First-principles data

With r²SCAN, we obtain for NiRhPd2 (Cm) a nickel site moment of 1.10 μ_B and a rhodium site moment of 0.96 μ_B.
Calculations on the potassium chromium plutonium sulfide K4CrPu3S8 (R-3m) with r²SCAN+rVV10 yield a chromium site moment of 3.10 μ_B and a plutonium site moment of 4.69 μ_B.
With r²SCAN+rVV10, we obtain for C18H38FeN14Ni (P-1) a nickel site moment of 1.59 μ_B.
With r²SCAN, we obtain for perovskite-type Rh3GdB a gadolinium site moment of 7.06 μ_B and a rhodium site moment of -0.29 μ_B.